First-principles data

As1 Ga1 In1 Sb1 (Pmm2) was studied in MS2, where its enthalpy of formation equals -0.15 eV atom⁻¹.
Within DFT-PBE, Cu2 Ga1 In1 O4 (Pnnm) (-1% (100) biaxial strain) is found to have a d_max from Cu to its first coordination shell of 1.850 angstrom and a lattice strain Δd/d0 of the (100) planes of 0.898 %.
Ca6P3Br2Cl (P31m) was studied in DFT-PBEsol, where its calculated minimum direct band gap equals 2.069 eV.
Within rev-vdW-DF2, Al1 B2 In1 N4 (P3m1) is found to have a mass density of 4.936 g cm⁻³, an average nearest-neighbor distance of 1.741 angstrom, a lattice parameter a of 2.907 angstrom, a length of lattice vector c of 10.09 angstrom and an average distance from the In site to its 3 nearest neighbors of 2.025 angstrom.
B5 Hf4 Ti1 (Immm) was studied in PET-OMat-S (machine-learned potential), where its arithmetic mean of the Voigt and Reuss shear moduli equals 67.57 GPa, its Young's modulus (Voigt–Reuss–Hill average) equals 178.6 GPa, its Poisson's ratio νH in the Hill approximation equals 0.322, its aggregate compressional wave velocity VP equals 5.088 km/s, its transverse sound velocity vt of the polycrystalline aggregate equals 2.608 km/s and its θD from the mean sound velocity equals 364.0 K.
Ge3 Mo10 Si3 (Fmm2) was studied in PET-OMat-S (machine-learned potential), where its bulk elastic modulus equals 216 GPa.
TiNbAl6 (C2/m) was studied in DFT-PBE, where its average DOS within approximately ±0.2 eV of the Fermi level equals 0.319 states/eV per atom.
Within PBEsol+U, Mn1 Na1 O2 (P-1) (remark: doubtful) is found to have a directional harmonic mean hole mass ⟨1/mh*⟩⁻¹ of 2.169 m₀.
A sheet of HfSnSe2Te2 (+1% uniaxial strain in its plane, at right angles to a shortest lattice vector) was studied in DFT-PBE, where its average DOS within approximately ±0.2 eV of the Fermi level equals 0.257 states/eV per atom, its E_strain equals 0.660 meV/atom and its in-plane uniaxial stress (+ tensile, − compressive) equals 0.419 N/m.
Within r2SCAN+rVV10, CdZnNbVO7 (P1) is found to have a directional harmonic mean hole mass ⟨1/mh*⟩⁻¹ of 2.568 m₀.
Within DFT-PBEsol, Br1 Ge1 I2 Rb1 (Cm) (ε_[001] = +1.2%, uniaxial) is found to have an average transverse strain of -0.126 %.
Within rVV10, Ge1 Se1 Sn1 Te1 (R3m) (remark: without LO-TO splitting) is found to have a maximum zone-center phonon frequency (no LO-TO splitting) of 163 cm-1.